Computed values

[optB88-vdW] triclinic Sn6Sb2TeSe3 (P-1), chlorine on the selenium site (site 2 of 2), 1-in-9 replacement (remark: doubtful: the cells may differ in a second way, such as a distortion that only some of them made, so their differences needn't come from the stated change): near-Fermi-level density of states (DOS, window half-width ≈ 0.4 eV) = 0.382 states/eV per atom
[LDA] trigonal Hf2TiV2Se10 (P-3m1), neutral lithium in an interstitial position, 45-atom supercell: near-Fermi-level density of states (DOS, window half-width ≈ 0.4 eV) = 0.557 states/eV per atom, spin polarization near the Fermi level = 43.30 %, total spin moment ms of the cell = 6.657 μB, maximum site-projected spin moment = 1.203 μB
[AM05] tetragonal V5S4 (I4/m): near-Fermi-level density of states (DOS, window half-width ≈ 0.4 eV) = 0.654 states/eV per atom
[r2SCAN+SOC] tetragonal ScPt6Zn (P4/mmm): near-Fermi-level density of states (DOS, window half-width ≈ 0.4 eV) = 0.659 states/eV per atom
[HISS] orthorhombic LiEuPSe4 (Ama2), arsenic on the phosphorus site, doped with 25% arsenic: near-Fermi-level density of states (DOS, window half-width ≈ 0.4 eV) = 0.000 states/eV per atom, total spin moment ms of the cell = 28 μB, maximum site-projected spin moment = 6.963 μB
[r2SCAN+D3(BJ)-ATM] cubic NbMo15 (Pm-3m), neutral vacant molybdenum site (site 4 of 4), 32-atom supercell: near-Fermi-level density of states (DOS, window half-width ≈ 0.4 eV) = 0.564 states/eV per atom
[SCAN+rVV10] tetragonal Co3Ga2Al (P4/mmm): near-Fermi-level density of states (DOS, window half-width ≈ 0.4 eV) = 0.543 states/eV per atom
[LDA] tetragonal Hf3Ag2 (I4/mmm): near-Fermi-level density of states (DOS, window half-width ≈ 0.4 eV) = 0.867 states/eV per atom
[HSE06] orthorhombic BaPd5Ga2 (Immm), gold on the palladium site (9-fold site), 1-in-20 replacement: near-Fermi-level density of states (DOS, window half-width ≈ 0.4 eV) = 0.274 states/eV per atom
[OFR2] tetragonal Hf3Ti4N7 (I4mm): near-Fermi-level density of states (DOS, window half-width ≈ 0.4 eV) = 0.403 states/eV per atom
[PBEsol] orthorhombic TaNb3N4 (Imm2), bismuth on the niobium site (site 1 of 2), doped with 8.33% bismuth: near-Fermi-level density of states (DOS, window half-width ≈ 0.4 eV) = 0.157 states/eV per atom
[r²SCAN] monoclinic Ta3Nb2VC6 (C2/m), neutral vacant carbon site (site 2 of 2), 36-atom supercell: near-Fermi-level density of states (DOS, window half-width ≈ 0.4 eV) = 0.383 states/eV per atom
[PBEsol] Sr2Fe3O3S2 (Pbam), Bi substituting for S, 1 in 8: near-Fermi-level density of states (DOS, window half-width ≈ 0.4 eV) = 0.562 states/eV per atom, spin polarization near the Fermi level = -41.02 %, total spin moment ms of the cell = 41.46 μB, maximum site-projected spin moment = 3.088 μB
[optB86b-vdW] tetragonal MgLa2Sn9 (P4/mmm), neutral vacant tin site (site 2 of 4), 24-atom supercell: near-Fermi-level density of states (DOS, window half-width ≈ 0.4 eV) = 0.563 states/eV per atom
[BLYP] trigonal Hf3Fe2In3 (P31m), cadmium on the indium site, 1-in-9 replacement: near-Fermi-level density of states (DOS, window half-width ≈ 0.4 eV) = 0.791 states/eV per atom
[TM] Ca2RhAgN (P4/mmm), Cd substituting for Ca, 1 in 12: near-Fermi-level density of states (DOS, window half-width ≈ 0.4 eV) = 0.392 states/eV per atom